AlGaB₂P₄ (space group Amm2), lattice fixed to that of GaAlB₂As₄ | HSE06 | average nearest-neighbor distance ⟨d_NN⟩: 2.213 angstrom | mean distance between the phosphorus site and the 4 closest atoms: 2.276 angstrom
AuCuIn4 (space group P4/mmm), +1% biaxial strain in the (110) plane, other dimensions held | r2SCAN | average nearest-neighbor distance ⟨d_NN⟩: 2.777 angstrom | shortest Au nearest-neighbour distance: 2.856 angstrom | maximum first-shell bond length around gold: 2.856 angstrom
MoCdSr₂O₆ (space group I4/m), lattice fixed to that of Sr₂ZnMoO₆ | HSE06 | average nearest-neighbor distance ⟨d_NN⟩: 2.019 angstrom | mean distance between the cadmium site and the 6 closest atoms: 2.173 angstrom
2H-BaNiO3 (space group P63/mmc), +3% biaxial strain in the (0001) plane, other dimensions held | r2SCAN | average nearest-neighbor distance ⟨d_NN⟩: 2.084 angstrom | shortest Ba nearest-neighbour distance: 2.919 angstrom | maximum first-shell bond length around barium: 3.062 angstrom
SnCo₂LaSi (space group I4mm), lattice fixed to that of LaCo₂SiGe | r2SCAN | average nearest-neighbor distance ⟨d_NN⟩: 2.432 angstrom | mean distance between the tin site and the 4 closest atoms: 2.462 angstrom
Ni₄PdCo (space group P3m1), +2.4% [112̄0] uniaxial strain, lateral dimensions fixed | r2SCAN | average nearest-neighbor distance ⟨d_NN⟩: 2.466 angstrom | shortest Pd nearest-neighbour distance: 2.556 angstrom | maximum first-shell bond length around palladium: 2.673 angstrom
Ga₂Cu₂CaLa (space group P3̄m1), lattice fixed to that of SrCaCu₂Ga₂ | r2SCAN | average nearest-neighbor distance ⟨d_NN⟩: 2.733 angstrom | mean distance between the lanthanum site and the 12 closest atoms: 3.260 angstrom
L12 ZnPt3 (space group Pm-3m), on the lattice of MnPt3 | r2SCAN | average nearest-neighbor distance ⟨d_NN⟩: 2.764 angstrom | mean distance between the zinc site and the 12 closest atoms: 2.764 angstrom
BaCuSn (space group P4/nmm), on the lattice of CaCuSn | r2SCAN | average nearest-neighbor distance ⟨d_NN⟩: 2.790 angstrom | mean distance between the barium site and the 10 closest atoms: 3.348 angstrom
Fe2CoPtNi2 (space group P4mm), -2.4% biaxial strain in the (110) plane, other dimensions held | r2SCAN | average nearest-neighbor distance ⟨d_NN⟩: 2.468 angstrom | shortest Fe nearest-neighbour distance: 2.438 angstrom | maximum first-shell bond length around iron: 2.563 angstrom
Ni₂BaAs₂ (space group I4/mmm), lattice fixed to that of BaRu₂As₂ | r2SCAN | average nearest-neighbor distance ⟨d_NN⟩: 2.599 angstrom | mean distance between the nickel site and the 4 closest atoms: 2.361 angstrom
Zn₄Mg₃S₅Se₂ (space group R3m), +3.6% [0001]/[112̄0] shear strain | HSE06 | average nearest-neighbor distance ⟨d_NN⟩: 2.398 angstrom | shortest Mg nearest-neighbour distance: 2.426 angstrom | maximum first-shell bond length around magnesium: 2.571 angstrom
YZn (space group Cmcm), on the lattice of YAl | PBEsol | average nearest-neighbor distance ⟨d_NN⟩: 2.874 angstrom | mean distance between the zinc site and the 2 closest atoms: 2.705 angstrom
Hg3Cd5S5Se3 (space group P3m1), on the lattice of Hg3Zn5S5Se3 | r2SCAN | average nearest-neighbor distance ⟨d_NN⟩: 2.440 angstrom | mean distance between the cadmium site and the 4 closest atoms: 2.448 angstrom
cubic Rb₂GeF₆ | r2SCAN | average nearest-neighbor distance ⟨d_NN⟩: 2.080 angstrom | lattice parameter a: 8.493 angstrom | mean distance between the rubidium site and the 12 closest atoms: 3.019 angstrom
PNO (space group I2₁2₁2₁), under biaxial strain of -3% in the (010) plane, other dimensions fixed | r2SCAN | average nearest-neighbor distance ⟨d_NN⟩: 1.567 angstrom | shortest N nearest-neighbour distance: 1.559 angstrom | maximum first-shell bond length around nitrogen: 1.559 angstrom
Mn2Fe2HfZrSi4 (space group C222), +3.6% shear strain between [010] and [001] | r2SCAN | average nearest-neighbor distance ⟨d_NN⟩: 2.419 angstrom | shortest Si nearest-neighbour distance: 2.300 angstrom | maximum first-shell bond length around silicon: 2.382 angstrom
WTa₄ (space group R3̄m), -4.5% [112̄0] uniaxial strain, lateral dimensions fixed | r2SCAN | average nearest-neighbor distance ⟨d_NN⟩: 2.725 angstrom | shortest Ta nearest-neighbour distance: 2.709 angstrom | maximum first-shell bond length around tantalum: 3.263 angstrom
AuGeTaO₅ (space group C2/c), lattice fixed to that of AgGeTaO₅ | r2SCAN | average nearest-neighbor distance ⟨d_NN⟩: 1.880 angstrom | mean distance between the gold site and the 7 closest atoms: 2.592 angstrom
SrLiNaSiO₄ (space group I4̄), under biaxial strain of -3% in the (001) plane, other dimensions fixed | r2SCAN | average nearest-neighbor distance ⟨d_NN⟩: 1.844 angstrom | shortest Si nearest-neighbour distance: 1.631 angstrom | maximum first-shell bond length around silicon: 1.631 angstrom
Ag₃Au₂ (space group R3̄m), lattice fixed to that of Ni₂Ag₃ | r2SCAN | average nearest-neighbor distance ⟨d_NN⟩: 2.726 angstrom | mean distance between the gold site and the 12 closest atoms: 2.753 angstrom
Sn₃SSe₃Te₂ (space group P3m1), lattice fixed to that of Pt₃SSe₃Te₂ | r²SCAN+D3(BJ) | average nearest-neighbor distance ⟨d_NN⟩: 2.685 angstrom | mean distance between the tin site and the 6 closest atoms: 2.711 angstrom
Hf3NbPd8 (space group C2/m), on the lattice of NbV3Pd8 | PBEsol | average nearest-neighbor distance ⟨d_NN⟩: 2.686 angstrom | mean distance between the hafnium site and the 12 closest atoms: 2.725 angstrom
Ag₂SrTe₂ (space group P3̄m1), lattice fixed to that of CaAg₂Te₂ | r2SCAN | average nearest-neighbor distance ⟨d_NN⟩: 2.914 angstrom | mean distance between the strontium site and the 6 closest atoms: 3.241 angstrom